[optPBE-vdW] Sn2Rh2Sr in P4/nmm, tetragonal: DOS within ~0.2 eV of E_F = 0.570 states/eV per atom
[vdW-DF-cx] GaCuMn(10-10) surface in P-62m, hexagonal, 14.1 Å thick film: DOS within ~0.2 eV of E_F = 0.671 states/eV per atom, spin polarisation near the Fermi level = -42.26 %, max. atomic spin moment m_s = 3.813 Bohr magnetons
[r2SCAN meta-GGA] HfTi2CrC4 in C2/m, (010) surface, 4.6 Å film: DOS within ~0.2 eV of E_F = 0.383 states/eV per atom, spin polarisation near the Fermi level = 26.43 %, max. atomic spin moment m_s = 1.765 Bohr magnetons
[DFT (PBEsol)] Ca3Pd2Au in Cmmm, (010) surface, 14.8 Å film (remark: doubtful): DOS within ~0.2 eV of E_F = 0.370 states/eV per atom
[r2SCAN meta-GGA] RuNb2, thin film exposing the (001) face, approximately 10 Å thick, with Al on the outermost Nb sites: DOS within ~0.2 eV of E_F = 0.464 states/eV per atom
[DFT-LDA] LiTiTe2 in P-3m1, (10-10) surface, 10.1 Å film: DOS within ~0.2 eV of E_F = 0.698 states/eV per atom, spin polarisation near the Fermi level = 12.72 %, max. atomic spin moment m_s = 0.714 Bohr magnetons
[HSE06 hybrid DFT] Pt2Fe, thin film exposing the (10-10) face, approximately 13 Å thick, with Cr on the outermost Fe sites: DOS within ~0.2 eV of E_F = 0.430 states/eV per atom, spin polarisation near the Fermi level = -23.49 %, max. atomic spin moment m_s = 3.690 Bohr magnetons
[HISS+SOC] La5FeAg2 in Pbam, (010) surface, 18.3 Å film: DOS within ~0.2 eV of E_F = 0.821 states/eV per atom